Simulation summary

compound  space group  case  functional  remark  result
Ru2SnSi  P-6m2  on the lattice of Fe2SnSi  DFT-PBE  -  density of states within about 0.4 eV of the Fermi level 1.058 states/eV per atom
hexagonal Zr₂Al₃C₄  P6₃/mmc, hexagonal  +2% uniaxial strain parallel to [112̄0]  DFT-PBE  -  density of states within about 0.4 eV of the Fermi level 0.116 states/eV per atom; energy relative to the unstrained cell 5.006 meV/atom; uniaxial stress, positive in tension 6.727 GPa
NbTi3O8  C2/m  -1.2% biaxial strain in the (001) plane  GFN1-xTB (tight binding)  -  density of states within about 0.4 eV of the Fermi level 0.391 states/eV per atom; energy relative to the unstrained cell 1.897 meV/atom; mean in-plane stress, positive in tension -2.819 GPa
tetragonal Fe₃Pt₂  P4/mmm, tetragonal  spin polarization neglected  DFT (LDA)  -  density of states within about 0.4 eV of the Fermi level 1.840 states/eV per atom
rhombohedral InBN₂  R3, rhombohedral  in the ScBN₂ lattice  DFT-PBEsol  doubtful  density of states within about 0.4 eV of the Fermi level 0.108 states/eV per atom
Ta2WC3  C2/m  at 15 GPa  DFT-PBE  -  density of states within about 0.4 eV of the Fermi level 0.342 states/eV per atom
tetragonal La₃FeAl₂O₉  P4/mmm, tetragonal  -  vdW-DF  -  density of states within about 0.4 eV of the Fermi level 0.185 states/eV per atom; spin polarisation near the Fermi level -60.50 %
monoclinic NbWS₄  P2₁/c, monoclinic  P = 5 GPa  DFT-PBE  -  density of states within about 0.4 eV of the Fermi level 0.975 states/eV per atom
W2ReO9  Cmmm  +0.75% uniaxial strain along [100]  DFT (LDA)  doubtful  density of states within about 0.4 eV of the Fermi level 0.141 states/eV per atom
Ta2Mo2S5Te3  Cm  -  r²SCAN+D3(BJ)-ATM  doubtful  density of states within about 0.4 eV of the Fermi level 0.427 states/eV per atom
cubic rhenium ditelluride (ReTe₂)  Pa3̄, cubic  -  DFT (LDA)  -  density of states within about 0.4 eV of the Fermi level 1.092 states/eV per atom; largest spin moment on one atom 0.000 μB
trigonal Ti₃Mo₃Al₂C₄  P3m1, trigonal  P = 10 GPa  LAK  -  density of states within about 0.4 eV of the Fermi level 0.375 states/eV per atom